gas-phase dissociative ionization e⁻ + GaMe2Et → GaMe2 + C2H5⁺ + 2 e⁻ | ωB97M-V//ωB97X-D3(BJ) (remark: not checked against measurements) | thermodynamic threshold energy at 0 K: 11.00 eV
interstitial O atom in a TaN(001)/amorphous SiO2/TaN(001) structure with 4.0 O/nm² added, 8.3 Å from the electrode's outer plane at interface 1, in the amorphous SiO2, 8.0×10¹³ per cm² | HSE06 (remark: one site in one model; the defect moves or rebonds away from this site) | q at EF of the electrode: -2 e | Bader electron transfer from the defect to the electrode: -0.70 | shortest bond length of the O atom, to Si: 1.62 Å | charge state of the O atom by Bader charge partitioning: -1.67 e
otherwise hydrogen-terminated Si(001) 2x1 surface, reaction SiH2CH3* + H* → SiH2* + CH4(g) (elimination from an adsorbed fragment; the group's CH3 leaves with the other site's H) at the two atoms of one dimer (Si-SiH2CH3 and Si-H), surface cell area 2.36 nm² | r2SCAN+rVV10 | R(C-H) in the transition-state geometry, new bond: 1.21 Å | TS bond length of the Si–C bond that is cleaved: 2.17 Å | TS bond length of the Si–H bond that is cleaved: 2.18 Å | lower bound on the imaginary vibrational wavenumber of the transition state: 313 cm⁻¹
the gas-phase ion-pair formation e⁻ + 1,2,4,5-C6H2F4 → C6H2F3⁺ (SMILES Fc1[c]cc(F)c(F)c1) + F⁻ + e⁻, parent molecule: 1,2,4,5-tetrafluorobenzene | B2GP-PLYP-D3(BJ)//ωB97X-D3(BJ) (remark: not checked against measurements) | thermodynamic threshold energy at 0 K: 11.19 eV
free-standing SnO monolayer with N at the O site | HSE06 (remark: the defect holds the carrier little better than the perfect sheet does; an unsure charge correction; such values missed their lab check) | double acceptor level (-1/-2) above Ev: 4.52 eV | double acceptor level (-1/-2) below Ec: -0.53 eV | (-1/-2) charge transition level relative to the vacuum level: -1.58 eV
ZnO (bulk) (P63mc), etch reaction ZnO(s) + 2 HCl(g) + NH3(g) → ZnCl2(NH3)(g) + H2O(g) | ωB97M-V//r2SCAN+rVV10 (remark: only r2SCAN+rVV10 has a lab check's verdict) | overall energy of reaction per atom etched: -0.90 eV
W (Im-3m, cubic), migration of the hydrogen interstitial | RPBE on rescaled r2SCAN geometries (remark: the same calculation in r2SCAN missed its lab check on activation energies) | 3D migration energy barrier Em without zero-point correction: 0.20 eV | Em for 3D diffusion (incl. r2SCAN ZPE): 0.16 eV
Os adatom on the Al-terminated OsAl(111) surface (CsCl structure), most stable bulk-truncated termination | PBEsol (remark: not checked against measurements; this ideal face wouldn't be stable in equilibrium) | E_f,eff (300 °C, stoichiometric bulk reference): -0.12 eV
trigonal Te (P3121), interstitial W, with the pure elements as reservoirs | rev-vdW-DF2 with HSE06 band edges (remark: an unsure finite-size correction; a lower state may be missing; not checked against measurements) | defect formation energy E^f for a mid-gap Fermi level: 2.55 eV | equilibrium charge state for a mid-gap Fermi level: 0.00 e
gaseous O2, name: oxygen | binary-encounter-Bethe (BEB) theory on Hartree-Fock orbitals with an ωB97M-V threshold (remark: not checked against measurements; its ionization threshold is unsure) | total ionisation cross section σ_ion for 200 eV electrons: 2.42 Å² | total ionisation cross section σ_ion for 500 eV electrons: 1.58 Å² | total ionisation cross section σ_ion for 1000 eV electrons: 1.00 Å²
a-InGaZnO4 (low density, 5.24 g/cc), O atom (bonded to 1 In, 1 Ga and 1 Zn at 1.82 to 2.11 Å), quenched sample no. 8, free of defects | LAK on r2SCAN geometries (remark: such values missed their lab check; a learned potential made the glass) | ¹⁷O quadrupolar coupling constant C_Q: 4.11 MHz
amorphous SiO2 (OH/Si = 1/6, modeled as Si36O75H6), one HCl molecule, bottleneck geometry for a single cell: centre to nearest atom of the empty glass 2 Å, ring composition 7 Si and 7 O, shortest guest–glass separation H···O 1.82 Å | transition-state theory on r2SCAN+rVV10 (remark: not checked against measurements; the glass is a bond-switching model; a lower path may be missing; uncertain by an order of magnitude or more; a real film may be far more permeable) | log₁₀[P/(mol m⁻¹ s⁻¹ Pa⁻¹)] (that cell, dilute gas, 200 °C): -31.6 | log₁₀[P/(mol m⁻¹ s⁻¹ Pa⁻¹)] (that cell, dilute gas, 400 °C): -26.8
single ruthenium adatom on ruthenium (0001) with aluminum on a quarter of the top-layer lattice sites | RPBE (remark: not checked against measurements; functionals disagree on its spin; the added element's arrangement is assumed) | hopping barrier along the easiest diffusion direction: 0.649 eV
GaP, hydrogen interstitial, charge -1, C3v symmetry, local vibrational mode: the 2nd highest of 2, a bend or wag of H across its bond to Ga, 2-fold degenerate | r2SCAN | fraction of the mode's kinetic energy localized on the defect's H atom: 0.97
3C-SiC (F-43m), Cr on Si's site, neutral, 2 unpaired electrons, 1e20 defects/cm³ | HSE06 (partly with r2SCAN force constants) + T-matrix and Boltzmann transport (remark: the same calculation in r2SCAN missed its lab check; leaves out scattering by the defect's spin or reorientation; may not be converged in the phonon mesh; from a small supercell, whose images affect the defect strongly) | loss of lattice thermal conductivity (LTC) at room temperature: 45 % | 1/κ_defective − 1/κ_pristine at room temperature: 1.5 m K/kW
aluminum-containing Σ = 3 (110) twist boundary in body-centred cubic Mo, areal solute density 1.19 atoms/nm² | RPBE (remark: the same calculation in r2SCAN missed its lab check; the solute's site lies off the boundary plane) | E_seg at the most stable site (reference: most stable site in bulk Mo, negative = bound): 0.03 eV
a-In2O3 with interstitial H, q = -1, d(H–In) = 1.81 Å, 2.02 Å, d_min(H···O) = 2.37 Å | r2SCAN (remark: a learned potential made the glass; this method's wavenumbers just missed their lab check) | ω_max of H (harmonic): 1489 cm⁻¹ | Bader charge on H: -0.40 e
CH2CHCH2 on the Si-terminated (111) surface of NiSi2 | optB88-vdW//rev-vdW-DF2 (remark: the same calculation in rev-vdW-DF2 missed its lab check) | formation energy (reference species: CH4(g), H2(g)): 2.13 eV
bare TiN(100), reaction [C4H11O3Si]* + Ru(tmm)(CO)3 → [C4H11O3Si]Ru(tmm)(CO)2* + CO (Ru(tmm)(CO)3 = tricarbonyl(trimethylenemethane)ruthenium) at a full inhibitor layer of butyltrihydroxysilane (bound by Si(nBu)(OH)3 → SiC4H11O3* + ½ H2; 5.6 per nm²), 1.78 nm² cell, gas at 10 Pa | transition-state theory on rev-vdW-DF2//r2SCAN+rVV10 (remark: not checked against measurements; from a constrained structure, not a true saddle; its electronic state is in doubt; with estimated vibrations) | activation energy of the reaction from the adsorbed state, from the local Arrhenius slope at 250 °C: 8.34 eV | lg(k/s⁻¹) for the reaction starting from the adsorbed state, 250 °C: -69.1
Mg substituting for Al at the 180° domain wall on (21-30) in wurtzite AlN, IDB* model, kink interval 2½ cells, step mechanism: kink motion, charge: -1, wall area per defect: 82 Å² | PBEsol on r2SCAN+rVV10 geometries (remark: not checked against measurements; uncorrected for its images' field, which can attract the wall) | Ea for the wall step through the defect, easier direction: 0.833 eV | barrier to the wall stepping through the defect in the less favorable direction: 0.841 eV | overall energy barrier for the domain wall to pass the defect, easier direction: 1.042 eV | overall energy barrier for the domain wall to pass the defect, harder direction: 1.098 eV
gas-phase oxidative addition MoCp2 + SiH2Cl2 → Mo(SiH2Cl)Cp2Cl | ωB97M-V//ωB97X-D3(BJ) | Eckart tunneling enhancement factor at 100 °C for the highest TS of the reaction on the triplet surface: 1 | Eckart tunneling enhancement factor at 200 °C for the highest TS of the reaction on the triplet surface: 1 | Eckart tunneling enhancement factor at 300 °C for the highest TS of the reaction on the triplet surface: 1 | Eckart tunneling enhancement factor at 400 °C for the highest TS of the reaction on the triplet surface: 1
(001)-oriented polar orthorhombic Hf0.5Zr0.5O2 (space group Pca2_1) between short-circuited (110)-oriented tungsten electrodes, 8 cation planes thick, ordered alloy, bcc W strained to fit the film, abrupt single-domain model, polarization counted from cubic fluorite, with La in place of all the outermost cations and 1/2 O removed for each outermost cation at its top interface, polarized away from the top interface, at the interface that the polarization points toward | r2SCAN+rVV10 (remark: not checked against measurements) | vertical distance between the outermost film cations and the electrode's surface plane: 2.57 Å | buckling Δz of the first electrode plane: 0.34 Å | electrode Bader charge (half nearest the interface): 0.01 e/nm² | average Bader charge of the film's outermost O atoms: -1.26 e | z(outermost O) − z(outermost cations) in the film (z pointing outward): 0.92 Å
TaRuP (Pnma, orthorhombic), crystal structure from r2SCAN, cell edges b, a, c in order of increasing length | LAK | areal ballistic conductance for transport normal to the (001) plane: 0.136 ×10¹⁵ S/m² | areal ballistic conductance for transport normal to the (100) plane: 0.195 ×10¹⁵ S/m² | areal ballistic conductance for transport normal to the (010) plane: 0.206 ×10¹⁵ S/m² | areal ballistic conductance for transport normal to the (110) plane: 0.206 ×10¹⁵ S/m² | areal ballistic conductance for transport normal to the (101) plane: 0.178 ×10¹⁵ S/m² | areal ballistic conductance for transport normal to the (011) plane: 0.197 ×10¹⁵ S/m²
HfO2 (Pca21), interstitial H | HSE06 | d_min(H–O), q = +1: 0.97 Å | d_min(H–Hf), q = -1: 1.95 Å